am-InGaZnO4, nearest metal to an H on metal at an O vacancy holding one H (charge -1; with two electrons trapped on metals) by LAK ΔSCF on r2SCAN geometries (remark: not checked against measurements; a learned potential made the glass; without the cell's charged background, about 0.2 eV higher per unit of positive charge; most sites may ionize in a larger cell; some sites include a lasting rearrangement of the glass; most sites are probably less stable than at charge +1) -> In 3d BE shift vs. the defect-free film's In mean (lowest of 13 In sites) -0.46 eV, In 3d core-level shift (CLS) from the mean In 3d BE of the defect-free film, maximum across the 13 sites that are In 0.34 eV, average In 3d BE shift for the 5 sites with 4 O and 1 H nearest neighbors (vs. the In mean in the defect-free film) -0.11 eV, average In 3d BE shift for the 6 sites with 5 O and 1 H nearest neighbors (vs. the In mean in the defect-free film) -0.28 eV